Simulation summary

- Cd4Bi6O13 (space group Amm2): DFT (PBEsol) bulk modulus 69 GPa
- KCdCl2Br (space group P4/mmm): rev-vdW-DF2 volume 29.9 Å³/atom
- hexagonal AlP (space group No. 187): DFT-LDA calculated band gap 0.00 eV; vs lab value: AlP (F-43m): band gap = 2.42 eV (298 K)
- Sr3Sc2Li2O5Se2 (space group I4/mmm): DFT (r2SCAN) volume 16.4 Å³/atom
- tetragonal ordered Sn0.5Si0.5P (space group No. 122): DFT (PBEsol) lowest optical phonon at the zone centre (negative if imaginary) 53.84 cm⁻¹
- orthorhombic In3Pd (space group No. 63): DFT (r2SCAN) density of states within about 0.2 eV of the Fermi level 0.375 states/eV per atom
- CoCuAl2 (space group P4/mmm): DFT (r2SCAN) phonon-limited resistivity at 300 K 13.2 μΩ cm
- monoclinic Li2TeIBr5 (space group No. 8), uniaxial strain ∥ [100]: -2%: r2SCAN+D3(BJ) (remark: without LO-TO splitting) highest zone-center phonon frequency 274 cm-1